Computed values

The (100) surface of MgMnCu2S4 [I-42m] (13.3 Å film) was studied in LDA, where its workfunction equals 5.34 eV.

Within PBEsol, F substituting for O (next to 2 Mn and 1 Pd) in a sheet of MnPdO4 (1 in 24) (remark: not the ground state) is found to have a workfunction of 6.53 eV.